Computed values

## NiSi (No. 62), random distribution of Cu on the Ni sublattice, 6% of Ni sites, equivalent to 3.1 per 100 total lattice sites
r2SCAN on PBEsol geometries results
rough proportion of the projected density of states (PDOS) at the Fermi energy due to nickel: 77 %
rough proportion of the projected density of states (PDOS) at the Fermi energy due to silicon: 20 %
rough proportion of the projected density of states (PDOS) at the Fermi energy due to copper: 3 %

## amorphous phase of W72B18N10, structure obtained by quenching the liquid
r2SCAN on PBEsol geometries results
remark: a learned potential made the glass
approximate relative weight of W states in the projected DOS at EF: 96 %
approximate relative weight of B states in the projected DOS at EF: 2 %
approximate relative weight of N states in the projected DOS at EF: 2 %